r2SCAN+rVV10 gives Ra2GaGeN (P21/m) a shortest Ga–N bond length of 1.89 Å, a shortest Ga–Ge bond length of 2.52 Å and a shortest Ra–N bond length of 2.80 Å.
r2SCAN+rVV10 gives SnN2Te2 (C2/m) a 5s orbital population per Te atom (occupied states) of 1.8, a band center ε_5s − EF of occupied Te states of -10.60 eV, a 5p orbital population per Te atom (occupied states) of 4.2 and a band center ε_5p − EF of occupied Te states of -1.98 eV.
r2SCAN gives Ca8Mg2Pt (C2/m) an electric field gradient Vzz at Mg of -0.47 ×10²¹ V/m², a Mg-site field-gradient asymmetry parameter of 0.91, a Mg quadrupolar coupling constant CQ (absolute value) of 2.26 MHz and a highest zero-field quadrupole resonance frequency of the Mg nuclei of 0.607 MHz.
HSE06 predicts that Sr2MgNbO6 (Fm-3m) has a max abs(m) in O atomic spheres of 0.18 μB.